DFT results

DFT-PBE gives ordered Mg₀.₁₂₅Zn₀.₈₇₅O (R3m, no. 160) (-1% isotropic strain within the (101̄0) plane) a mean electron effective mass of 0.16 m_e.

PBE0+D3(BJ)-ATM predicts that ordered Mg₂Sn₀.₅Si₀.₅O₄ (F4̄3m, no. 216) has a calculated smallest direct gap of 5.785 eV.